First-principles data

crystal, symmetry, theory, result
ScZrSe, Cmcm, DFT-r2SCAN, V/N 22 Å^3/atom
Tb4Si3S12, P2_1/c, DFT-r2SCAN, electron density-of-states effective mass 2.2 mₑ; effective density of states in the conduction band at 300 K 8.3e+19 per cm³; splitting between the lowest and second-lowest conduction bands 0.00 eV; hole eff. mass 3.3 mₑ; DOS effective mass m*_DOS (holes) 4.3 mₑ; effective density of states at the valence band edge at 300 K 2.2e+20 per cm³
CrPd14Cu, P4/mmm, DFT-r2SCAN, V/N 15 Å^3/atom
Hf3RhIr2, P4/mmm, DFT-r2SCAN, real part of the relative permittivity at 633 nm -6.0; Im(ε) at 633 nm 13
LaNi2Zn, Pmmn, DFT-r2SCAN, formation energy per atom -0.3 eV atom⁻¹
Rb2CdI2Cl2, I4/mmm, r2SCAN+rVV10 shifted to the HSE06 gap, RI (long-wavelength limit) 1.83; optical dielectric constant 3.35; n(589 nm) 1.88; optical anisotropy Δn in the long-wavelength limit 0.082; birefringence at 589 nm 0.104; Abbe coefficient 22
NiCu4Zn3, Immm, DFT-r2SCAN, absorption cross section per unit volume of a small sphere in water from 400 to 700 nm 24 μm²/μm³; absorption cross section per unit volume of a small sphere in water from 700 to 1350 nm 2.6 μm²/μm³
C24H38Cu4I6N4O4, P-1, r2SCAN+rVV10 shifted to the HSE06 gap, "real part of the refractive index at 589 nm with the electric field 38° off the a axis 1.81; refractive index (589 nm, 38° from c) 1.91; index of refraction at 589 nm along a principal axis tilted 35° from b 1.97"
ScTaCr4, F-43m, DFT-r2SCAN, formation energy per atom 0.2 eV atom⁻¹
CaPd3In2, P6_3/mmc, DFT-r2SCAN, unscreened Drude plasma frequency ħω_p 5.61 eV; minimum Drude plasma frequency over polarization directions 4.43 eV; lowest bulk plasmon energy 10.88 eV; negative of the ratio of the real to the imaginary part of the permittivity at 633 nm 1.3; solar-weighted absorptance of an optically thick sample 31 %; T_vis of a 10 nm film 49 %
Y4IrSi3, Pmm2, DFT-r2SCAN, shear modulus μ 50.1 GPa; Young's modulus E 128 GPa; Poisson's ratio (μ) 0.28; D_calc 5.99 g cm⁻³; bulk modulus (K) 95.2 GPa; universal anisotropy 0.35
Ta2CoIrSn2, Pm, DFT-r2SCAN, "hole eff. mass (b direction) 0.98 mₑ; m*h,a 1.2 mₑ; effective mass of holes along c* 2.5 mₑ"
V3Fe, P4/mmm, DFT-r2SCAN, interband imaginary permittivity ε″ at 3 eV 22; interband imaginary permittivity ε″ at 5 eV 10
Na3In(PO4)2, C2/m, DFT-r2SCAN, electron density-of-states effective mass 0.54 mₑ; effective density of states in the conduction band at 300 K 9.8e+18 per cm³; splitting between the lowest and second-lowest conduction bands 3.03 eV; hole eff. mass 2.4 mₑ; DOS effective mass m*_DOS (holes) 2.4 mₑ; effective density of states at the valence band edge at 300 K 9.4e+19 per cm³
C13H8O3S, C2/c, DFT-HSE06, calculated E_gap 3.6 eV
Lu2Pd2Pb, P4/mbm, DFT-r2SCAN, Vzz at the Lu nucleus 16.2 ×10²¹ V/m²; Lu-site field-gradient asymmetry parameter 0.48; unsigned quadrupole coupling constant (QCC) of Lu 1371 MHz; highest pure quadrupole resonance frequency of lutetium 287 MHz; Vzz at the Pd nucleus 10.3 ×10²¹ V/m²; Pd-site field-gradient asymmetry parameter 0.54